Simulation summary

freestanding Hf0.5Zr0.5O2 membrane with (-111) faces and 6 cation layers, derived from the monoclinic P21/c polymorph, Hf and Zr in alternate planes, bare, doped with 2 N for O and 1 O vacancy per 44 Å² cell, dopants in the second cation layer by r²SCAN+rVV10 (remark: not checked against measurements; includes a move of the O vacancy to the surface) -> mean number of cations bound to N 4, mean bond length of N 2.170 Å, mean Bader charge of N -1.71 e, shortest distance from N to N 3.34 Å, shortest distance from N to O vacancy 2.95 Å, mean change in the bond vectors far from the dopants 0.05 Å